Computed values

[r2SCAN] chromium tantalum oxide Cr3Ta7O19 (Pm, No. 6): atomic volume = 11.9 Å³/atom
[r2SCAN] Y2Ge3N4 (Pma2, No. 28): atomic volume = 15.0 Å³/atom
[HSE06] CuAu-ordered Ga2SbAs: computed lowest direct bandgap = 0.66 eV [expt.: GaAs0.5Sb0.5 (alloy, F-43m): band gap 0.81 eV]
[r2SCAN] LiBe4P3 (Cm): formation energy per atom = -0.43 eV/atom
[r2SCAN+rVV10] NbCuCO5 (C2/c, No. 15): atomic volume = 10.7 Å³/atom
[r2SCAN] CdI2-type nickel(IV) oxide: ε_d of occupied Ni states = -2.83 eV
[r2SCAN+U] BeMnFeO4 (Pnma): mass density = 4.61 g/cm³, signed distance to the hull of all other phases (positive above) = 31 meV atom⁻¹
[r2SCAN] zirconium tungsten nitride Zr3WN6 (Ia-3, No. 206), (110) slab: surface energy γ = 1.46 J/m^2
[r2SCAN] TiMn7Ni8As8 (F-43m): G-modulus = 52 GPa, tensile modulus = 137 GPa
[r2SCAN+rVV10] Si2CO6 (P42/mnm): total magnetic moment per atom = 0.00 μB/atom
[r2SCAN+rVV10] YRu3P4 (P21/m): computed band gap = 0.00 eV
[r2SCANh] MgAgLiSiS4 (Pc, No. 7): computed band gap = 3.99 eV
[r2SCAN] titanium iron cobalt silicide TiFeCoSi (Fm-3m, No. 225): K_0 = 211 GPa
[BEEF-vdW against the same mixture relaxed again] calcium copper sulfide Ca5Cu4S7 (P63/mmc, No. 194), compare: mixture: formation energy from competing phases (BEEF-vdW) = 30 meV atom⁻¹
[HSE06] cesium tantalum sulfide CsTaS4 (P21, No. 4): computed band gap = 1.66 eV
[r2SCAN+rVV10] TlFeTe2 (I-4m2): atomic volume = 30.3 Å³/atom
[G0W0@r2SCAN] La2FeRhO6 (P21/c), start: r²SCAN: fundamental gap from single-shot GW on top of r²SCAN = 1.98 eV, spin-conserving E_g^dir (G0W0/r²SCAN) = 2.07 eV, exchange splitting of the conduction band minimum from G0W0 on top of r2SCAN = 0.00 eV, energy separation between the spin-up and spin-down valence band maxima in single-shot GW starting from r2SCAN = 0.00 eV
[PET-OMat, harmonic, on a structure that the potential relaxed and DFT didn't] YMgFe2 intermetallic (Pmma, No. 51): MLIP-predicted lowest ω_opt(Γ) (< 0 if imaginary) = 92 cm^-1, highest zone-centre mode wavenumber from an ML force field neglecting LO/TO splitting = 262 cm^-1, MLIP-predicted frequency of the softest cell-doubling mode (negative for an unstable mode) = 47 cm^-1, imaginary soft-mode frequency from an ML potential (most negative value, 0 if none) = 0 cm^-1, upper limit of the phonon spectrum predicted by an ML potential = 281 cm^-1, MLIP-predicted mean phonon wavenumber = 172 cm^-1
[diffusion Monte Carlo on cohesion (with LDA's fixed nodes)] Zr3Sc3Si2P4S24Cl (P1, No. 1): DMC cohesive energy = 4.43 eV/atom
[r2SCAN] CuGa2VN4 (Pc): atomic volume = 11.1 Å³/atom
[r2SCAN] NbO2F (niobium dioxide fluoride) (C2/c, No. 15): formation energy per atom = -3.03 eV/atom
[r2SCAN+rVV10] nickel titanium telluride Ni2TiTe3 (P21/m, No. 11): formation energy per atom = -0.51 eV/atom
[r2SCAN+U] titanium vanadium technetium oxide Ti6VTc3O20 (I41md, No. 109): total magnetic moment per atom = 0.00 μB/atom
[r2SCAN+rVV10] Ni2Sc2Te5 (R-3m): mass density = 6.88 g/cm³, signed distance to the hull of all other phases (positive above) = 191 meV atom⁻¹, cohesive energy of the solid = 4.12 eV/atom, electronic DOS g(E_F) = 0.49 per eV per atom